Calculated properties

crystal  space group  system  theory  remark  result
InN7Sc6SiY  No. 1  close dopant pair  r2SCAN+D3(BJ)-ATM  -  computed width of the largest electronic gap close to EF 0.288 eV; computed HOMO-LUMO gap 0.288 eV
CuAsSe2  Pnma  -  HSE06+D3(BJ)  -  computed width of the largest electronic gap close to EF 1.200 eV; computed HOMO-LUMO gap 1.200 eV
Ga8Te3Se4S  P1  -  M06-SX  -  computed width of the largest electronic gap close to EF 1.199 eV; computed HOMO-LUMO gap 1.199 eV
Al3AsPSb  No. 21  -  DD-r2SCANH  -  computed width of the largest electronic gap close to EF 1.778 eV; computed HOMO-LUMO gap 1.778 eV
S8Sn3Zr  No. 156  Nb_Sn center (site 1 of 3), 1 out of 9  N12-SX  doubtful  computed width of the largest electronic gap close to EF 0.510 eV; net μ_spin per cell 0.500 μ_B; largest on-site spin moment 0.255 μ_B
HgZn3STe3  Amm2  -  HSE06  -  computed width of the largest electronic gap close to EF 0.967 eV; computed HOMO-LUMO gap 0.967 eV
O6ScSr2Ta  No. 12  Re_Ta center, 1 out of 4  r2SCAN+rVV10  -  computed width of the largest electronic gap close to EF 1.906 eV; computed HOMO-LUMO gap 0.273 eV
GeO8Si2Sn  No. 81  V_Si^{0} center, simulation box of 48 atoms  HSE06  doubtful  computed width of the largest electronic gap close to EF 2.290 eV